DFT results

At the TASK on r2SCAN+rVV10 geometries level, hexagonal MoS2 (2H, P63/mmc) with 6.25% N occupancy of the S site (2.3×10²¹ N atoms/cm³) (layered crystal in bulk form, neutral dopant superlattice, r2SCAN+rVV10 cell parameters of the undoped host, SOC excluded) (remark: not checked against measurements; its carriers are neither clearly free nor bound) shows a doping-induced conduction band edge shift (aligned at the host cores) of 0.122 eV, an unfolded spectral weight of the conduction band minimum of 85 % and a N character of the CBM of 0.6 %.

At the LAK on r2SCAN+rVV10 geometries level, hexagonal WS2 (2H, P63/mmc) with 6.25% N occupancy of the S site (2.3×10²¹ N atoms/cm³) (layered crystal in bulk form, neutral dopant superlattice, r2SCAN+rVV10 cell parameters of the undoped host, SOC excluded) (remark: not checked against measurements; its carriers are neither clearly free nor bound) shows a doping-induced conduction band edge shift (aligned at the host cores) of 0.147 eV, an unfolded spectral weight of the conduction band minimum of 88 % and a N character of the CBM of 0.7 %.

At the r²SCAN level, 3C-SiC (F-43m) at a substitutional Sb doping level of 7.6×10²⁰/cm³ (1.56% of C sites) (without spin-orbit coupling, periodic arrangement of neutral dopant atoms, undoped bulk r2SCAN cell dimensions) (remark: not checked against measurements) shows a doping-induced conduction band edge shift (aligned at the host cores) of -0.072 eV, an unfolded spectral weight of the conduction band minimum of 98 % and a Sb character of the CBM of 2.5 %.

At the r²SCAN level, Ge-doped GaN (P63mc, 2.08% of N sites substituted, 9.2×10²⁰ cm⁻³) (without spin-orbit coupling, periodic arrangement of neutral dopant atoms, undoped bulk r2SCAN cell dimensions) (remark: not checked against measurements) shows a doping-induced conduction band edge shift (aligned at the host cores) of 0.086 eV, an unfolded spectral weight of the conduction band minimum of 95 %, a Ge character of the CBM of 0.9 % and a conduction band edge spin splitting (minority minus majority) of 0.012 eV.